DFT results

| compound | system | functional | remark | NQCC C_Q for ¹⁷O [MHz] |
|---|---|---|---|---|
| amorphous InGaZnO₄ with a low mass density of 4.75 g cm⁻³ | O atom (bonded to 3 In at 2.11 to 2.26 Å), melt-quench model no. 1, without defects | HSE06 on r²SCAN geometries | such values missed their lab check; a learned potential made the glass | 3.82 |